r2SCAN with hybrid band edges run on 4H-SiC/a-La0.5Y0.5O0.91N0.39 interface (remark: a learned potential made the glass; this method failed a lab check: barrier for electrons) finished: electron barrier = -0.0810 eV
r2SCAN+rVV10 with HSE06 band edges run on tetragonal MgF2(100) grown on cubic CeO2(110) finished: valence offset (film less substrate) = -3.65 eV, conduction offset (film less substrate) = 2.50 eV
a fit to the RPA's screening (on r2SCAN's bands) run on ordered Ga0.25Al0.75P (P-43m) finished: inverse range of the screening = 1.21 Å⁻¹
r2SCAN run on Er2MgIr3 (P4/mmm), (102) surface finished: work function = 3.65 eV
r2SCAN+rVV10 run on orthorhombic ZnSiN2(010) with an AuCu3-type TmIn3(100) overlayer finished: shortest distance across = 2.17 Å, interface dipole = -0.908 eV
r2SCAN+rVV10 run on Rh(111) on YAlO3(001) (orthorhombic perovskite structure) finished: spacing = 1.95 Å
r2SCAN run on Au3Pt on top of a-HfO2 (remark: a learned potential made the glass; this method failed a lab check: effective work function on HfO₂) finished: effective work function = 4.98 eV
r2SCAN+rVV10 run on P63/mmc MoTe2(0001) on P21/m V2O5(001) finished: work of separation = 0.347 J/m², shortest distance across = 3.20 Å, interface dipole = -2.46 eV
r2SCAN+rVV10 with HSE06 band edges run on Ta(110) on MgTiO3(10−14) (ilmenite structure) finished: electron barrier = 0.819 eV
r2SCAN+rVV10 run on α-B6O(0001) with a fcc Pt(111) overlayer (remark: this method failed a lab check: work of separation) finished: work of separation = 4.71 J/m²
HSE06 with spin–orbit coupling run on interface of GaAs with AlAs on In0.25Ga0.75As(001) finished: electron barrier from the first layer into the second = 0.215 eV, hole barrier from the first layer into the second = 0.600 eV, calculated first layer's gap = 1.03 eV, calculated second layer's gap = 1.84 eV; vs experimental value: the interface of AlAs with GaAs: valence band offset 0.535 eV (GaAs's edge is the higher, (001) face); the interface of GaAs with AlAs: conduction band offset 0.29 eV (AlAs's edge is the higher, 300 K)
r2SCAN+rVV10 run on BL HgPSe3 (remark: this method failed a lab check: work of separation) finished: work of separation = 0.277 J/m²
HSE06 with r2SCAN's spin-orbit shift run on BiTeCl on phosphorene (remark: unreliable, as it has next to no gap) finished: calculated lower sheet's gap = 1.55 eV
r2SCAN+rVV10 with HSE06 band edges run on I4/mmm SnF4(001) on Fm-3m SnF3(100) finished: valence offset (film less substrate) = -4.07 eV, conduction offset (film less substrate) = -2.50 eV
r2SCAN+rVV10 with HSE06 band edges run on tetragonal CuAlSe2(110) grown on monoclinic Cu2GeSe3(010) finished: valence offset (film less substrate) = -0.833 eV, conduction offset (film less substrate) = 0.994 eV
r2SCAN+rVV10 run on rock-salt MgO(100) with a TaN(10-10) (P-62m) overlayer, lattice match 2 finished: shortest distance across = 2.12 Å
r2SCAN+rVV10 with HSE06 band edges run on Fm-3m K2S(111) on P-3m1 MgBe2N2(0001) finished: valence offset (film less substrate) = 1.22 eV, conduction offset (film less substrate) = -0.855 eV
r2SCAN+rVV10 with HSE06 band edges run on Pm-3m NdCd(100) on R-3c InF3(11-20) (remark: this method failed a lab check: a barrier's change between two metals on one substrate; 4f levels left out) finished: electron barrier = -0.0282 eV, hole barrier = 6.47 eV
r2SCAN+rVV10 with HSE06 band edges run on cubic NaBr(100) covered by cubic FeRh(100) (remark: this method failed a lab check: a barrier's change between two metals on one substrate) finished: electron barrier = 1.25 eV, hole barrier = 4.08 eV
r2SCAN+rVV10 run on rock-salt MgO(100) with a tetragonal Ti2N(110) overlayer finished: shortest distance across = 1.98 Å, interface dipole = 2.32 eV
dielectric-dependent PBE0 run on GaN/a-AlTmO3 interface (remark: a learned potential made the glass; 4f levels left out) finished: calculated insulator gap = 6.46 eV
r2SCAN+rVV10 run on tetragonal ZnF2(100) with a cubic TiN(100) overlayer finished: shortest distance across = 2.03 Å, interface dipole = -1.54 eV
r2SCAN+rVV10 with HSE06 band edges run on tetragonal MgF2(110) grown on zircon-type HfSiO4(100) finished: valence offset (film less substrate) = -1.54 eV, conduction offset (film less substrate) = 0.799 eV
r2SCAN+rVV10 with HSE06 band edges run on Fm-3m LiF(100) on Pca21 Bi2MoO6(100), fit 2 finished: valence offset (film less substrate) = -2.49 eV, conduction offset (film less substrate) = 6.31 eV